ωB97M-V/SMD//B3LYP-D4 with no outer waters predicts that aqueous-phase [TiOCl3(H2O)2]− (distorted coordination octahedron, total spin 0) has a lowest Ti–Cl bond order (Wiberg) of 0.60, a WBI_max(Ti–Cl) of 0.70, a Wiberg bond order between Ti and the oxo ligand of 1.97, a WBI_min(Ti–OH2) of 0.12 and a max Wiberg BO for Ti–aqua bonds of 0.26.